First-principles data

We ran HSE06 on BiSbSeBr in R-3m, #166 and found that its calculated smallest valence-to-conduction band separation at the same k-point is 0.53 eV. When CsMgPdF5 in Imma is calculated with HSE06, the calculated smallest valence-to-conduction band separation at the same k-point is 3.04 eV. When Ba3GeO4 in Pmn21, #31 is calculated with HSE06, the calculated smallest valence-to-conduction band separation at the same k-point is 3.59 eV. We ran HSE06 on zircon-type yttrium orthoarsenate and found that its calculated smallest valence-to-conduction band separation at the same k-point is 6.10 eV.